Crystal  System  Functional  Remark  Reverse activation barrier from the separately adsorbed products [eV]
O₂* dissociation to 2 O* on Cp/Ir(111) at 1.9 Cp/nm²  cell cross-section 1.61 nm^2  optB88-vdW//rev-vdW-DF2  the same calculation in rev-vdW-DF2 missed its lab check on clean surfaces' barriers; the layer has a lower arrangement that the search missed  2.27
elementary step SiH₂Cl₂* → SiHCl₂* + H* on the Si termination of TaSi₂(101̄2) at 6.5 nm⁻² I precoverage  cell cross-section 1.53 nm^2  optB88-vdW//rev-vdW-DF2  the same calculation in rev-vdW-DF2 missed its lab check on clean surfaces' barriers; the surface itself rearranges; the layer rearranges into a higher form than its reference, and a lower one may exist; an adsorbed state may be short-lived; the barrier may be too high, as the path starts above the reactants' lowest state; the search may have missed a lower arrangement of the layer  1.94
BH₃(a) → BH₂(a) + H(a) on the Mo(110) surface with a preadsorbed oxygen density of 10.7 atoms/nm²  cell cross-section 1.12 nm^2  rev-vdW-DF2  this method missed its lab check on clean surfaces' barriers; the layer rearranges into a higher form than its reference, and a lower one may exist; the layer rearranges into a lower form than its reference; the layer has a lower arrangement that the search missed  0.32
Si₂H₆(a) → SiH₃SiH₂(a) + H(a) on the Ru(0001) surface with a preadsorbed chlorine density of 5.9 atoms/nm²  cell cross-section 1.02 nm^2  rev-vdW-DF2  this method missed its lab check on clean surfaces' barriers; an adsorbate has partly split  0.59
the reaction SiH4* → SiH3* + H* on Si-terminated NbSi2(10-12) precovered with 16.9 Nb per nm²  1.53 nm² cell  optB88-vdW//rev-vdW-DF2  the same calculation in rev-vdW-DF2 missed its lab check on clean surfaces' barriers; the surface itself rearranges; the layer rearranges into a lower form than its reference; an adsorbed state may be short-lived; counts from the reactant's rearranged layer; the layer is metastable  0.72
HI* → H* + I*, NiSi(111), Ni/Si-terminated, 6.0 I·nm⁻² pre-adsorbed  cell cross-section 1.16 nm^2  rev-vdW-DF2  this method missed its lab check on clean surfaces' barriers; the surface itself rearranges; the layer rearranges into a higher form than its reference, and a lower one may exist  1.10
reaction Si2H6* → 2 SiH3* on Ni-terminated δ-Ni2Si(100) (axes b < a < c) precovered with 13.4 Si per nm²  cell cross-section 1.05 nm^2  RPBE//rev-vdW-DF2  the surface itself rearranges  2.70